4H-silicon carbide, complex of O in an interstitial position and a P-for-Si substitution, 4H polytype, charge 0, spin 1/2, on the hexagonal site of Si, about Cs symmetry
functional: DD-PBE0 on HSE06 geometries
remark: this charge is never the stable one
combined contribution of all carbon atoms to the net spin magnetisation: 0.34 electrons
combined contribution of all oxygen atoms to the net spin magnetisation: 0.02 electrons
combined contribution of all phosphorus atoms to the net spin magnetisation: 0.29 electrons
combined contribution of all silicon atoms to the net spin magnetisation: 0.35 electrons